Simulation summary

ordered Cd₀.₅Zn₀.₅Te (R3̄m) | PBE | density of states N(E) averaged over approximately E_F ± 0.2 eV 0.452 states/eV per atom | mean magnitude of the group velocity on the Fermi surface 5.780 10⁵ m/s
BiP₃Se₂Te₄ (Imm2) | PBEsol | density of states N(E) averaged over approximately E_F ± 0.2 eV 0.535 states/eV per atom
TiCrC2 (P4/mmm) | PBE (remark: not the ground state) | density of states N(E) averaged over approximately E_F ± 0.2 eV 0.643 states/eV per atom | mean magnitude of the group velocity on the Fermi surface 2.824 10⁵ m/s | spin polarisation near the Fermi level 44.88 % | largest single-site spin moment (m_max) 1.389 μ_B
Cu2Mn2AsBi (P4mm) | r2SCAN | density of states N(E) averaged over approximately E_F ± 0.2 eV 0.400 states/eV per atom | spin polarisation near the Fermi level -27.47 % | largest single-site spin moment (m_max) 4.091 μ_B
Ba₂TiMnSb₄ (I4̄m2), [110], [001] shear strain component = +2.25% | r2SCAN (remark: doubtful) | density of states N(E) averaged over approximately E_F ± 0.2 eV 0.459 states/eV per atom | spin polarisation near the Fermi level -85.03 % | largest single-site spin moment (m_max) 3.986 μ_B
SnSi₃CGe₃ (Pmm2) | rSCAN | density of states N(E) averaged over approximately E_F ± 0.2 eV 0.102 states/eV per atom
WVTe4, sheet | PBEsol | density of states N(E) averaged over approximately E_F ± 0.2 eV 0.393 states/eV per atom
ordered Sn₀.₁₂₅Si₀.₃₇₅Ge₀.₅ (P3m1), (112̄0) biaxial strain, ε = -1% | PBE | density of states N(E) averaged over approximately E_F ± 0.2 eV 0.027 states/eV per atom
Ni3Sn3Sb (Cm), +0.5% biaxial strain in the (100) plane | vdW-DF-C09 | density of states N(E) averaged over approximately E_F ± 0.2 eV 0.442 states/eV per atom | strain-induced change in total energy 0.503 meV atom⁻¹ | average in-plane stress (tensile positive) 0.865 GPa
ordered Ti₀.₅Hf₀.₅Se₂ (P3̄m1) | rev-vdW-DF2 (remark: doubtful) | density of states N(E) averaged over approximately E_F ± 0.2 eV 0.194 states/eV per atom
TaRe (Cmmm), +0.5% uniaxial deformation along [010] | PBE | density of states N(E) averaged over approximately E_F ± 0.2 eV 0.505 states/eV per atom | mean magnitude of the group velocity on the Fermi surface 7.106 10⁵ m/s | strain-induced change in total energy 0.470 meV atom⁻¹ | longitudinal stress in uniaxial tension (+) or compression (−) 1.607 GPa
Ti₂IrCo₂Al (Amm2), (100) biaxial strain, ε = +1.5% | vdW-DF-cx | density of states N(E) averaged over approximately E_F ± 0.2 eV 0.764 states/eV per atom | strain-induced change in total energy 3.999 meV atom⁻¹ | average in-plane stress (tensile positive) 3.260 GPa
RuCoNi (C2/m), uniaxial strain ∥ [010]: +3%, transverse dimensions constant | PBEsol | density of states N(E) averaged over approximately E_F ± 0.2 eV 1.437 states/eV per atom | spin polarisation near the Fermi level -16.84 % | largest single-site spin moment (m_max) 1.428 μ_B | strain-induced change in total energy 12.32 meV atom⁻¹ | longitudinal stress in uniaxial tension (+) or compression (−) 10.99 GPa
NiAl2 (Immm), -2.4% biaxial strain in the (001) plane, other dimensions held | PBE | density of states N(E) averaged over approximately E_F ± 0.2 eV 0.277 states/eV per atom | mean magnitude of the group velocity on the Fermi surface 7.433 10⁵ m/s | strain-induced change in total energy 13.43 meV atom⁻¹ | average in-plane stress (tensile positive) -6.757 GPa
VCr₃B₃C (Amm2), (001) biaxial strain, ε_∥ = +1.6%, ε_⊥ = 0 | PBEsol | density of states N(E) averaged over approximately E_F ± 0.2 eV 0.688 states/eV per atom | average in-plane stress (tensile positive) 11.35 GPa
TaTe2, sheet | r2SCAN | density of states N(E) averaged over approximately E_F ± 0.2 eV 0.690 states/eV per atom | average in-plane Young's modulus of the sheet 60.19 N/m
ZrReSe3Te (P3m1), at 6 GPa | rev-vdW-DF2 | density of states N(E) averaged over approximately E_F ± 0.2 eV 0.895 states/eV per atom
TaWSSe₃ (P3m1), (0001) biaxial strain, ε_∥ = +1.5%, ε_⊥ = 0 | r2SCAN+rVV10 | density of states N(E) averaged over approximately E_F ± 0.2 eV 0.405 states/eV per atom | strain-induced change in total energy 6.979 meV atom⁻¹ | average in-plane stress (tensile positive) 3.551 GPa
H-phase Ti₂AlC | PBEsol | density of states N(E) averaged over approximately E_F ± 0.2 eV 0.333 states/eV per atom
body-centered cubic W | LDA | density of states N(E) averaged over approximately E_F ± 0.2 eV 0.476 states/eV per atom | mean magnitude of the group velocity on the Fermi surface 8.409 10⁵ m/s
TiPt₂S₃Se₃ (P3m1) | rev-vdW-DF2 | density of states N(E) averaged over approximately E_F ± 0.2 eV 0.179 states/eV per atom
CaGaN (P4/nmm), (001) biaxial strain, ε = -1.6% | PBEsol | density of states N(E) averaged over approximately E_F ± 0.2 eV 0.145 states/eV per atom | strain-induced change in total energy 4.877 meV atom⁻¹ | average in-plane stress (tensile positive) -3.117 GPa
FeCo₂Ni (P4/mmm), at the lattice parameters of FePt₂Ni | PBE (remark: doubtful) | density of states N(E) averaged over approximately E_F ± 0.2 eV 1.202 states/eV per atom | mean magnitude of the group velocity on the Fermi surface 2.632 10⁵ m/s
TaMoSe4 (P-6m2), +3% biaxial strain in the (0001) plane, other dimensions held | LDA | density of states N(E) averaged over approximately E_F ± 0.2 eV 0.444 states/eV per atom